First-principles data

a-InGaZnO<sub>4</sub> (low density, 5.24 g/cc), H atom (neighbours Zn at 1.74 Å (which has 3 O), In at 1.94 Å (3 O); nearest O at 3.05 and 3.08 Å) at an O vacancy holding one H (charge 0; as H on metal; the missing O was bonded to 2 In and 2 Zn; nearest metals In at 1.8 Å, In at 2.2 Å, Zn at 2.3 Å, Zn at 2.5 Å and Ga at 4.0 Å) / LAK on r2SCAN geometries (remark: not checked against measurements; a learned potential made the glass; this form is never the stable one in HSE06) / ¹H isotropic hyperfine coupling constant 147 MHz / ¹H A-tensor principal value (smallest by absolute value) 144 MHz / second-strongest principal hyperfine coupling to the hydrogen-1 nucleus 146 MHz / ¹H hyperfine interaction along the principal axis of strongest coupling 151 MHz